## Ca2Ni4AgSb3 (No. 115)
r2SCAN meta-GGA results
density of states within about 0.2 eV of the Fermi level: 0.517 states/eV per atom

## CrRhTe (Cmcm), at 4 GPa
DFT-LDA results
density of states within about 0.2 eV of the Fermi level: 0.466 states/eV per atom

## Cd2Fe3Ge (R-3m)
WC results
density of states within about 0.2 eV of the Fermi level: 0.780 states/eV per atom
spin polarisation near the Fermi level: -61.61 %
largest spin moment on one atom: 2.122 μB

## HfNiGa (No. 189)
optB88-vdW results
density of states within about 0.2 eV of the Fermi level: 0.345 states/eV per atom

## Cd2Pb2Sb3P (No. 5), on the lattice of Cd2Ge2Sb3P
DFT (PBEsol) results
density of states within about 0.2 eV of the Fermi level: 0.482 states/eV per atom

## VPd3 (No. 221), -1% biaxial strain in the (001) plane
AM05 results
density of states within about 0.2 eV of the Fermi level: 1.140 states/eV per atom
spin polarisation near the Fermi level: 89.11 %
largest spin moment on one atom: 1.274 μB
energy relative to the unstrained cell: 2.685 meV/atom
mean in-plane stress, positive in tension: -2.966 GPa

## WTa2S4Se2 (P3m1)
DFT-LDA results
density of states within about 0.2 eV of the Fermi level: 0.581 states/eV per atom

## La4O3 (I4/mmm)
revTPSS results
density of states within about 0.2 eV of the Fermi level: 0.681 states/eV per atom

## Ag3Cu2NiIn2 (R3m), at 15 GPa
r2SCAN meta-GGA results
density of states within about 0.2 eV of the Fermi level: 0.266 states/eV per atom

## Nb5Ag (No. 65)
DFT (PBEsol) results
density of states within about 0.2 eV of the Fermi level: 0.932 states/eV per atom

## La2Ru4GeSb3 (P-4m2), on the lattice of La2Ni4GeSb3
mBEEF results
remark: doubtful
density of states within about 0.2 eV of the Fermi level: 0.597 states/eV per atom

## ScPdSn (No. 189), -2% uniaxial strain along [0001]
WC results
density of states within about 0.2 eV of the Fermi level: 0.381 states/eV per atom

## Sn4Se3Te5, free-standing 2D crystal
DFT-LDA results
density of states within about 0.2 eV of the Fermi level: 0.385 states/eV per atom

## TiPo (No. 194)
DFT (PBEsol) results
remark: doubtful: the average over energy may be far from the value at the Fermi level itself, and can even change the other way
density of states within about 0.2 eV of the Fermi level: 0.860 states/eV per atom

## MgSr (No. 221)
r2SCAN meta-GGA results
density of states within about 0.2 eV of the Fermi level: 0.878 states/eV per atom
mean Fermi velocity: 5.235 10⁵ m/s
shear modulus (Hill average): 13.10 GPa
Young's modulus (Hill average): 32.45 GPa
elastic constant C11: 29.35 GPa
elastic constant C12: 16.36 GPa

## AgSbSn (No. 166)
DFT-LDA results
remark: doubtful
density of states within about 0.2 eV of the Fermi level: 0.282 states/eV per atom

## FeSi (Pm-3m), -1.5% uniaxial strain along [001], other dimensions held
DFT-LDA results
density of states within about 0.2 eV of the Fermi level: 0.373 states/eV per atom
energy relative to the unstrained cell: 3.784 meV/atom
uniaxial stress, positive in tension: -8.002 GPa

## Hf2VS2Se4 (No. 164)
r²SCAN+D3(BJ) results
density of states within about 0.2 eV of the Fermi level: 0.240 states/eV per atom
spin polarisation near the Fermi level: 77.30 %
largest spin moment on one atom: 1.424 μB

## Sc3Pd (No. 63)
AM05 results
density of states within about 0.2 eV of the Fermi level: 1.534 states/eV per atom

## Pd3Sb4 (No. 12), at 7.5 GPa
HSE06 hybrid DFT results
density of states within about 0.2 eV of the Fermi level: 0.334 states/eV per atom

## AuCu2Sn4 (No. 12)
r2SCAN meta-GGA results
density of states within about 0.2 eV of the Fermi level: 0.363 states/eV per atom

## OsPd8 (No. 139)
DFT-LDA results
density of states within about 0.2 eV of the Fermi level: 1.684 states/eV per atom
largest spin moment on one atom: 0.000 μB
spin polarisation near the Fermi level: 4.40 %

## MoNi5 (No. 189)
DFT (PBEsol) results
density of states within about 0.2 eV of the Fermi level: 1.150 states/eV per atom

## MoNbAs3 (No. 12), -2.4% biaxial strain in the (100) plane
HSE06 hybrid DFT results
density of states within about 0.2 eV of the Fermi level: 0.361 states/eV per atom

## SrCaAu4Sn4 (P4mm)
LDA+U+SOC results
remark: doubtful: the k-mesh, or the interpolation on it, may be too coarse
density of states within about 0.2 eV of the Fermi level: 0.395 states/eV per atom

## vanadium disulfide (No. 136), +1.12% shear strain between [001] and [110]
DFT-LDA results
density of states within about 0.2 eV of the Fermi level: 0.869 states/eV per atom

## Mn4AuAl5 (No. 123)
DFT (PBEsol) results
density of states within about 0.2 eV of the Fermi level: 0.508 states/eV per atom
spin polarisation near the Fermi level: -34.23 %
largest spin moment on one atom: 2.224 μB
magnetocrystalline anisotropy (positive for an easy axis): 0.103 meV/atom
magnetocrystalline anisotropy per volume (positive for an easy axis): 1.236 MJ/m³
orbital moment of the most magnetic element: 0.031 μB

## Ni3Al5 (No. 12), +3% biaxial strain in the (001) plane
r2SCAN meta-GGA results
density of states within about 0.2 eV of the Fermi level: 0.306 states/eV per atom
energy relative to the unstrained cell: 13.02 meV/atom
mean in-plane stress, positive in tension: 5.199 GPa

## Pb4CGe3 (No. 156)
MS1 results
density of states within about 0.2 eV of the Fermi level: 0.298 states/eV per atom

## YRu2Li3 (P6/mmm)
PBEsol+SOC results
density of states within about 0.2 eV of the Fermi level: 0.773 states/eV per atom
largest spin moment on one atom: 0.343 μB
largest orbital moment on one atom, in size: 0.008 μB

## Ba2NiPtSe6 (No. 164)
DFT (PBEsol) results
density of states within about 0.2 eV of the Fermi level: 0.425 states/eV per atom

## MnRu5Si4 (P4/mmm)
r2SCAN meta-GGA results
remark: not the ground state
density of states within about 0.2 eV of the Fermi level: 0.333 states/eV per atom
shear modulus (Hill average): 103.3 GPa
Young's modulus (Hill average): 272.5 GPa
elastic constant C11: 484.4 GPa
elastic constant C12: 153.9 GPa
elastic constant C13: 139.1 GPa